PBEsol run on intermetallic MgMnCo₂ (space group P4/mmm), (001)-plane biaxial strain: -1.5% finished: net magnetic moment = 0.82 μB per atom
HSE06+D3(BJ) run on vanadium hafnium tungsten sulfide V₂HfWS₈ (space group Pmm2) finished: net magnetic moment = 0.15 μB per atom
HSE06 run on FeIr5 (space group Cmmm) finished: net magnetic moment = 0.00 μB per atom
BEEF-vdW run on Ti3CrN4 (space group Pm-3m) finished: net magnetic moment = 0.30 μB per atom
HSE06 run on intermetallic W₂CrFe (space group Fm3̄m), in the Ta₂CrFe lattice finished: net magnetic moment = 0.58 μB per atom
HSE06 run on intermetallic Mn₃CoRu₅Bi₃ (space group Imm2) finished: net magnetic moment = 1.16 μB per atom
PBEsol+SOC run on intermetallic PtNi₃ (space group R3̄m) finished: net magnetic moment = 0.57 μB per atom [measured: Ni0.75Pt0.25 (alloy): saturation moment per atom 0.44 μB]
PBEsol run on calcium ruthenium oxide CaRuO₄ (space group I4₁/a), (001)-plane biaxial strain: -1% finished: net magnetic moment = 0.00 μB per atom
PBEsol run on FeCo2In2Ga2 (space group Fmmm) (remark: doubtful) finished: net magnetic moment = 0.04 μB per atom
rMS-RPBEl run on C₄CrHfSi₂ (space group P3m1), in the HfTaSi₂C₄ lattice finished: net magnetic moment = 0.25 μB per atom
MVS run on CoGe₄Mn₂NiY₂ (space group C222) finished: net magnetic moment = 0.89 μB per atom
r2SCAN run on intermetallic LuCo₄Au (space group F4̄3m) finished: net magnetic moment = 1.07 μB per atom